Computed values

compound, symmetry, method, remark, net magnetization [μB/atom]
AgAl2LiSe4, "I-4, no. 82", r2SCAN+rVV10, -, 0.00
Ca2SeTe, "Fd-3m, no. 227", r2SCAN+rVV10, -, 0.00
Be2MoN4W, "Pmn2_1, no. 31", r²SCAN, -, 0.00
LaGaN, Cmcm, r2SCAN+rVV10, -, 0.00
NbNF, P4/mmm, r²SCAN, -, 0.00
MoPo2, "P6_3/mmc, no. 194", r2SCAN+rVV10, -, 0.00
Ge2O8SnZn2, "C2/c, no. 15", r²SCAN, -, 0.00
Hf3Lu4Se12, "C2/m, no. 12", r2SCAN+D4, -, 0.00
Nb7O20V, "Immm, no. 71", GGA-PBEsol, -, 0.00
B6Mg4O13, "I-43m, no. 217", HSE, -, 0.00
O6RuTa2, "P4_2/mnm, no. 136", r²SCAN, -, 0.00
Ga2IrLa, "Cmcm, no. 63", r²SCAN, -, 0.00
eta-CMo6Ni6, -, r²SCAN, -, 0.00
KLiNb2O4, "P6_3/mmc, no. 194", r²SCAN, -, 0.00
Ni3Sb, Cmcm, r²SCAN, the magnetic order is undecided, 0.19
Ag8Cd3MnS4SiSn3Te12, "Pm, no. 6", r2SCAN+rVV10, -, 0.00
F4H10Ni12O16Zn, "C2/m, no. 12", r2SCAN+U, the magnetic order is undecided, 0.19
As6Nb5, "P6_3/mmc, no. 194", r²SCAN, -, 0.00
hexagonal NiTe, -, r²SCAN, -, 0.00
As8Sc7Zr, "Fm-3m, no. 225", r²SCAN, -, 0.00
Mo9Se11, "P6_3/m, no. 176", r²SCAN, -, 0.00
CrMn11Se12, "C2/m, no. 12", HSE, -, 0.04
Ir2NV, "R3m, no. 160", r²SCAN, -, 0.00
SSeZn2, "I-42d, no. 122", r²SCAN, -, 0.00